| Formula | System | Theory | Remark | Average back-bond ICOHP to Ru before surface modification (bonds that stay intact, surface Ru that receives 2 added F) [eV] | Mean ICOHP of the intact Ru–Ru back bonds after modification, for surface Ru bonded to 2 added F [eV] |
|---|---|---|---|---|---|
| initially bare Ru(0001), after adsorbing 11.9 F per nm² | 0.76 nm² cell | r2SCAN+rVV10 | from a provisional projection | -1.57 | -1.42 |